First-principles data

the gas-phase dissociative electron attachment e⁻ + AlH2(iPr) → AlH(iPr) + H⁻ was studied in B2GP-PLYP-D3(BJ)//ωB97X-D3(BJ) (remark: not checked against measurements), where its thermochemical threshold at 0 K equals 2.97 eV.
the formation of the HfCl$_{3}$⁺/OH⁻ ion pair in electron collisions with free HfCl$_{3}$(OH) molecules was studied in B2GP-PLYP-D3(BJ)//ωB97X-D3(BJ) (remark: not checked against measurements), where its thermochemical threshold at 0 K equals 11.83 eV.
Within r2SCAN-D4//ωB97X-D3(BJ), the gas-phase dissociative electron attachment e⁻ + EtNH2 → NH2CH2CH2 + H⁻ (parent molecule: ethylamine) (remark: not checked against measurements) is found to have a thermochemical threshold at 0 K of 3.40 eV.
Within r2SCAN-D4//ωB97X-D3(BJ), the gas-phase dissociative ionization e⁻ + SiHEt → SiEt⁺ + H + 2 e⁻ (remark: not checked against measurements) is found to have a thermochemical threshold at 0 K of 9.98 eV.
Within ωB97M-V//ωB97X-D3(BJ), the appearance of Cl⁺ from gaseous TaCl$_{5}$(OH$_{2}$) under electron impact (co-products: TaCl$_{4}$(OH$_{2}$) + 2 e⁻) (remark: not checked against measurements) is found to have a thermochemical threshold at 0 K of 16.53 eV.
Within r2SCAN-D4//ωB97X-D3(BJ), the N$_{2}$⁺ + Ru(CO)$_{4}$ + 2e⁻ fragmentation channel of gas-phase Ru(CO)$_{4}$(N$_{2}$) under electron impact (remark: not checked against measurements) is found to have a thermochemical threshold at 0 K of 16.00 eV.
the electron-induced heterolytic cleavage CH$_{3}$CF=CH$_{2}$ → CH$_{3}$CFCH⁺ + H⁻ in the gas phase (parent molecule: 2-fluoropropene) was studied in PBE0-D3(BJ)//ωB97X-D3(BJ) (remark: not checked against measurements), where its thermochemical threshold at 0 K equals 13.19 eV.
the gas-phase dissociative ionization e⁻ + SnCl3(NHtBu) → SnCl2(NHtBu) + Cl⁺ + 2 e⁻ was studied in ωB97M-V//ωB97X-D3(BJ) (remark: not checked against measurements), where its thermochemical threshold at 0 K equals 16.60 eV.
the gas-phase ion-pair formation e⁻ + CF2CFCF2 → CF2=C=CF2⁺ + F⁻ + e⁻ (parent molecule: pentafluoroallyl radical) was studied in r2SCAN-D4//ωB97X-D3(BJ) (remark: not checked against measurements), where its thermochemical threshold at 0 K equals 9.37 eV.
Within CCSD(T)//ωB97X-D3(BJ), dissociative electron attachment to gas-phase SbO(OH) producing SbO⁻ and OH (remark: not checked against measurements) is found to have a thermochemical threshold at 0 K of 2.23 eV.
Within CCSD(T)//ωB97X-D3(BJ), the gas-phase dissociative ionization e⁻ + SnMeEt → SnMe⁺ + C2H5 + 2 e⁻ (remark: not checked against measurements) is found to have a thermochemical threshold at 0 K of 8.98 eV.
the gas-phase dissociative ionization e⁻ + BI → B⁺ + I + 2 e⁻ was studied in PBE0-D3(BJ)//ωB97X-D3(BJ) (remark: not checked against measurements), where its thermochemical threshold at 0 K equals 12.12 eV.
Within B2GP-PLYP-D3(BJ)//ωB97X-D3(BJ), the gas-phase dissociative electron attachment e⁻ + CoHCl → CoH⁻ + Cl (remark: not checked against measurements; a ground state's spin is unsure) is found to have a thermochemical threshold at 0 K of 3.76 eV.
the gas-phase ion-pair dissociation e⁻ + GeH$_{3}$(SiH$_{3}$) → GeH$_{2}$(SiH$_{3}$)⁺ + H⁻ + e⁻ was studied in CCSD(T)//ωB97X-D3(BJ) (remark: not checked against measurements), where its thermochemical threshold at 0 K equals 10.28 eV.
Within r2SCAN-D4//ωB97X-D3(BJ), the appearance of F⁺ from gaseous ZrF(NH$_{2}$) under electron impact (co-products: Zr(NH$_{2}$) + 2 e⁻) (remark: not checked against measurements; a ground state's spin is unsure) is found to have a thermochemical threshold at 0 K of 24.39 eV.
the gas-phase ion-pair dissociation e⁻ + SiHClI$_{2}$ → SiHClI⁺ + I⁻ + e⁻ was studied in r2SCAN-D4//ωB97X-D3(BJ) (remark: not checked against measurements), where its thermochemical threshold at 0 K equals 7.61 eV.